Computed values

## AuSeBr [Pnma]
r2SCAN+rVV10 shifted to the HSE06 gap results
calculated blueshift of the absorption onset from the bandgap: 0.54 eV
E_onset (direct absorption, α = 10/μm): 1.86 eV
589 nm absorption coefficient due to k-conserving transitions: 20 per μm
ideal solar conversion efficiency of a 0.5 micron thick PV cell without phonon-assisted absorption: 17.6 %

## InAu11Y [C2/m]
DFT-r2SCAN results
average volume per atom: 19.4 Å^3/atom

## Cr2ZnSe2S2 [F-43m]
DFT-r2SCAN results
bulk modulus divided by modulus of rigidity: 2.08
speed of sound (longitudinal): 5.38 km/s
transverse sound velocity: 2.91 km/s
vm: 3.25 km/s
TD: 361 K
minimal lattice thermal conductivity (k_min): 0.87 W/mK

## Ge3Si [P-4m2]
DFT-r2SCAN results
E_above_hull: 8 meV/atom
cohesive energy per atom: 4.07 eV/atom
crystallographic density Dx: 4.63 g/cm3

## PaCa2Rb3Te6 [C2/m]
r2SCAN+rVV10 results
4p-projected electron count per Rb site in the occupied bands: 6.0
Rb 4p-band center vs. VBM (occupied states): -10.67 eV
6d-projected electron count per Pa site in the occupied bands: 2.8
5f-projected electron count per Pa site in the occupied bands: 1.7
Pa 5f-band center vs. VBM (occupied states): -0.52 eV
5s-projected electron count per Te site in the occupied bands: 1.8

## RuCoHfSc [F-43m]
DFT-r2SCAN results
elastic modulus c11: 274 GPa
elastic modulus c12: 97.1 GPa
elastic modulus c44: 73.3 GPa

## AuAs2 [C2/c]
DFT-r2SCAN results
elastic modulus c11: 66.5 GPa
elastic modulus c12: 63.9 GPa
elastic modulus c13: 61.9 GPa
elastic modulus c22: 161 GPa
elastic modulus c23: 84.9 GPa
elastic modulus c33: 99.7 GPa

## Pd8AlSb2 [C2/m]
DFT-r2SCAN results
CIELAB lightness L*: 81
CIE a*: -1
b*: 7
C*: 7

## Cu2NaRb2Cl6 [C2/m]
r2SCAN+U+rVV10 results
copper site moment: 0.30 μ_B

## BiSr2PoO6 [P21/c]
DFT-r2SCAN results
ε″ (interband, 0.5 eV): 0.12
ε″ (interband, 0.75 eV): 0.24
ε″ (interband, 1 eV): 0.18
ε″ (interband, 1.25 eV): 0.17
ε″ (interband, 1.5 eV): 0.16
ε″ (interband, 2 eV): 0.13

## Al9Rh2La [P6/mmm]
DFT-r2SCAN results
density of states at the Fermi energy: 0.27 per eV per atom

## V3Sb4 [C2/m]
DFT-r2SCAN results
density of states at the Fermi energy: 0.20 per eV per atom

## CoMn3Sc2 [C2/m]
DFT-r2SCAN results
spontaneous magnetization: 0.30 T
spin polarization at the Fermi level: -4 %

## Al4Na3KSe6 [C2/m]
r2SCAN+rVV10 results
electron density-of-states effective mass: 1.0 m_e
effective density of states at the conduction band edge at 300 K: 2.6e+19 per cm³
energy separation to the next conduction band: 0.43 eV
effective mass of a hole (m*h): 0.65 m_e
density of states effective mass of holes: 1.4 m_e
effective density of states in the valence band at 300 K: 4.3e+19 per cm³

## CoK2RbH6 [Fm-3m]
DFT-r2SCAN results
formation enthalpy: -0.28 eV/atom

## Li2SrSiTe4 [I-42m]
r2SCAN+rVV10 results
calculated Eg (direct): 0.88 eV
calculated energy gap including spin-orbit interaction: 0.86 eV